Computed values

Calculations on austenitic Ni2MnGa with PBEsol yield a magnetic moment per atom of 1.0 μB per atom. In experiments on it, the saturation moment per atom is 1.05 μB. With r2SCAN, we obtain for monoclinic V4Co3AgO12 (C2/m) a magnetic moment per atom of 0.1 μB per atom. With PBE+U, we obtain for orthorhombic KBiMnO4 (Pna21) a magnetic moment per atom of 0.4 μB per atom. Calculations on cubic AuCoPtSn (F-43m) with LDA yield a magnetic moment per atom of 0.4 μB per atom.